Calculations on Cd$_2$HgZnSe$_4$ (space group Pm) with DFT-LDA (remark: doubtful: it includes the strain energy of another functional's geometry) yield an E$_{form}$ of -0.44 eV atom⁻¹. With DFT-LDA, we obtain for RbMg$_4$Bi$_3$ (space group P4/mmm) an E$_{form}$ of -0.40 eV atom⁻¹. With HSE06 hybrid DFT, we obtain for SrY$_2$Te$_4$ (space group P2/m) an E$_{form}$ of -1.76 eV atom⁻¹. With r2SCAN meta-GGA, we obtain for HfPdAgAl (space group P$\bar{4}$3m) an E$_{form}$ of -0.48 eV atom⁻¹. Calculations on Ba$_2$IrPtO$_6$ (space group P$\bar{3}$m1) with MACE-MPA-0 (machine-learned potential) yield an E$_{form}$ of -1.66 eV atom⁻¹. With rMS-RPBEl, we obtain for Bi2TeSeS (space group C2/m) (remark: doubtful: it includes the strain energy of another functional's geometry) an E$_{form}$ of -0.24 eV atom⁻¹. With r2SCAN meta-GGA, we obtain for Re$_3$TiS$_4$Te$_4$ (space group R3m) an E$_{form}$ of -0.59 eV atom⁻¹. With vdW-DF2, we obtain for SrCuZnAs$_2$ (space group C2) (remark: doubtful: it includes the strain energy of another functional's geometry) an E$_{form}$ of -0.44 eV atom⁻¹. Calculations on Sr$_3$V$_2$Se$_7$ (space group I4/mmm) with r2SCAN meta-GGA yield an E$_{form}$ of -1.40 eV atom⁻¹. With r2SCAN meta-GGA, we obtain for Y4Te3S4 (space group C2/m) an E$_{form}$ of -2.00 eV atom⁻¹. Calculations on MnO (space group P63mc) with DFT-LDA (remark: doubtful: it includes the strain energy of another functional's geometry) yield an E$_{form}$ of -1.07 eV atom⁻¹. In the lab, MnO (cubic, Fm-3m) shows a formation enthalpy of -385.1 kJ/mol (298 K). Calculations on Ba$_5$Bi$_2$OSe (space group P4/mmm) with DFT-LDA (remark: doubtful: it includes the strain energy of another functional's geometry) yield an E$_{form}$ of -1.60 eV atom⁻¹. With DFT (PBEsol), we obtain for KU$_2$Te$_6$ (space group Immm) an E$_{form}$ of -0.60 eV atom⁻¹. With vdW-DF, we obtain for As3SbSTe5 (space group R3m) (remark: doubtful: it includes the strain energy of another functional's geometry) an E$_{form}$ of 0.08 eV atom⁻¹. With PET-MAD-S 1.6 (machine-learned potential), we obtain for Cu6Hf2ZrAs6 (space group P-31m) an E$_{form}$ of -0.54 eV atom⁻¹. Calculations on V$_5$CoSi$_2$ (space group P$\bar{4}$m2) with RPA@r²SCAN yield an E$_{form}$ of -0.43 eV atom⁻¹. Calculations on ScTiTaO$_6$ (space group P$\bar{3}$1c) with DFT (PBEsol) yield an E$_{form}$ of -3.19 eV atom⁻¹. Calculations on Ag$_7$AuIn$_2$Sb (space group Cm) with DFT (PBEsol) yield an E$_{form}$ of -0.04 eV atom⁻¹. Calculations on Ga$_6$SbN$_2$As$_5$ (space group Cm) with r2SCAN meta-GGA yield an E$_{form}$ of -0.14 eV atom⁻¹. With vdW-DF3-opt2, we obtain for CaZn (space group Pm$\bar{3}$m) (remark: doubtful: it includes the strain energy of another functional's geometry) an E$_{form}$ of -0.29 eV atom⁻¹. Calculations on CaAuAs (space group P6$_3$mc) with vdW-DF2 yield an E$_{form}$ of -0.88 eV atom⁻¹. With r2SCAN meta-GGA, we obtain for SrEuAg4Sn4 (space group P4mm) an E$_{form}$ of -0.37 eV atom⁻¹. Calculations on Ca$_8$Pd$_5$AuZn$_2$ (space group Fmm2) (Fmm2 configuration, 17% heteroatomic pairs) with r2SCAN meta-GGA yield an E$_{form}$ of -0.63 eV atom⁻¹. Calculations on Ca$_2$MgPt$_4$Ge$_3$ (space group P$\bar{4}$m2) with r²SCAN+SOC (remark: doubtful: it includes the strain energy of another functional's geometry) yield an E$_{form}$ of -0.85 eV atom⁻¹. Calculations on Zn$_3$CuO$_4$ (space group P$\bar{4}$3m) with DFT-LDA yield an E$_{form}$ of -1.37 eV atom⁻¹. With TPSS, we obtain for PbHg$_3$SSe$_3$ (space group P3m1) (remark: doubtful: it includes the strain energy of another functional's geometry) an E$_{form}$ of -0.19 eV atom⁻¹. Calculations on PbCo$_2$F$_6$ (space group P$\bar{3}$1m) with DFT (PBEsol) yield an E$_{form}$ of -1.87 eV atom⁻¹. Calculations on Pb4PSbBr2 (space group P2/m) with vdW-DF2 yield an E$_{form}$ of -0.52 eV atom⁻¹. With DFT (PBEsol), we obtain for Mg4Nb2S9 (space group P63/m) an E$_{form}$ of -1.12 eV atom⁻¹. With DFT-LDA, we obtain for Ta$_3$NbSn$_2$Se$_{12}$ (space group P1) (remark: doubtful: it includes the strain energy of another functional's geometry) an E$_{form}$ of -0.51 eV atom⁻¹. With r2SCAN meta-GGA, we obtain for YPd$_2$In$_3$ (space group P6/mmm) an E$_{form}$ of -0.61 eV atom⁻¹. With HSE06 hybrid DFT, we obtain for Ag2MgSiSeTe3 (space group Cm) an E$_{form}$ of -0.44 eV atom⁻¹.